Simulation summary

hydroxylated α-cristobalite SiO₂(101) (single silanols, 4.9 OH/nm²), band of the O-H stretch of hydrogen-bonded OH bonded to Si (the higher in wavenumber of 2 such; one mode per cell) at the reacting site before the step Ge-O-H* + HfCl4 → Ge-O-HfCl3* + HCl (earlier: GeCl4 binds at O-H and loses Cl as HCl, then H2O replaces the grafted group's Cl with OH, releasing HCl (three times)), 1.6 nm² surface cell by PBEsol -> average length of the stretching bonds 0.993 Å
bare Ge(001) slab with the (2×1) reconstruction, band of the Ge-Si stretch of SiH bonded to two Cl and Ge (one mode per cell) at the reacting site after the step SiH2Cl2(g) → SiHCl2* + H* (at the two atoms of one dimer (bare Ge and bare Ge)), 2.6 nm² surface cell by PBEsol (remark: the product may have lower forms) -> average length of the stretching bonds 2.367 Å
amorphous InGaZnO₄ with 6.9 OH/nm², band of the O-H stretch of OH bonded to Ga (the higher in wavenumber of 2 such; one mode per cell) at the reacting site after the step O-GaMe2* + H2O → O-GaMe(OH)* + CH4 (earlier: GaMe3 binds at O-H and loses Me as CH4), 1.2 nm² surface cell by PBEsol (remark: one small patch, and a learned potential made the glass; the product may have lower forms) -> average length of the stretching bonds 0.973 Å
clean Mo(110) surface, band of the C-H stretch of CH2 bonded to two Mo and O (the higher in wavenumber of 2 such; one mode per cell) at the reacting site after the step OMe* → H2C=O* + H* (earlier: OMe is adsorbed alone), 1.1 nm² surface cell by rev-vdW-DF2 (remark: the product may have lower forms) -> average length of the stretching bonds 1.106 Å
hydroxylated monoclinic ZrO₂(001) slab carrying 7.5 bridging OH groups per square nanometer, band of the O-H stretch of hydrogen-bonded OH bonded to two Zr (4 modes per cell), 1.1 nm² surface cell by HSE06-D3(BJ) -> average length of the stretching bonds 0.970 Å
clean Cu(111) surface, band of the symmetric Ru-C stretch of CH bonded to two C and Ru (one mode per cell) at the reacting site after the step RuCp2 → Ru(C5H5)* + C5H5*, 0.9 nm² surface cell by PBEsol (remark: the product may have lower forms) -> average length of the stretching bonds 2.146 Å
Si₀.₅Ge₀.₅(100)-(2×1):Cl (one Cl bonded to each dimer atom), band of the Si-Cl stretch of Cl bonded to Si (4 modes per cell), 1.2 nm² surface cell by r²SCAN+rVV10 (remark: one random arrangement of the alloy) -> average length of the stretching bonds 2.044 Å, Cartesian interatomic force constant along the bond 15.8 eV/Å²
bare Si(001) slab with the (2×1) reconstruction, band of the antisymmetric Ge-Si stretch of Si bonded to two Cl and two Ge (mixed with the skeletal bend at Si bonded to two Cl and two Ge; one mode per cell) at the reacting site after the step SiCl2(g) → SiCl2* (at neighbouring atoms of two dimers in one row (bare Ge and bare Ge)), 2.4 nm² surface cell by r²SCAN+rVV10 (remark: the product may have lower forms) -> average length of the stretching bonds 2.460 Å, Cartesian interatomic force constant along the bond 5.5 eV/Å², contribution of the assigned motion to the band 67 %
(0001) face of beta-Si₃N₄ carrying 6.0 NH₂ sites and 6.0 NH sites per nm², band of the symmetric N-H stretch of weakly hydrogen-bonded NH2 bonded to Si (one mode per cell) at the reacting site before the step N-H* + SiHCl3 → N-SiHCl2* + HCl, 1.5 nm² surface cell by rev-vdW-DF2 -> average length of the stretching bonds 1.021 Å
clean Ru(0001) surface, band of the symmetric Ru-F stretch of F bonded to three Ru (one mode per cell) at the reacting site before the step F* + SiF3* → SiF4 (earlier: SiF4 dissociates at its bond to F), 1.0 nm² surface cell by PBEsol -> average length of the stretching bonds 2.235 Å
bare monoclinic WO3(001), band of the Mo-O stretch of O bonded to Mo (one mode per cell) at the reacting site after the step MoO2Cl2 → MoO2Cl* + Cl*, 1.1 nm² cell by PBEsol (remark: the product may have lower forms) -> average length of the stretching bonds 1.677 Å
NH₂/H-terminated AlN(101̄0) (one NH₂ on each surface Al, one H on each surface N), band of the antisymmetric Al-N stretch of N bonded to three Al and Hf (3 modes per cell) at the reacting site after the step N-H* + N-Hf(NH2)3* → (N)2Hf(NH2)2* + NH3 (earlier: HfCl4 binds at N-H and loses Cl as HCl, then NH3 replaces the grafted group's Cl with NH2, releasing HCl (three times)), 0.9 nm² surface cell by rev-vdW-DF2 (remark: the product may have lower forms) -> average length of the stretching bonds 1.866 Å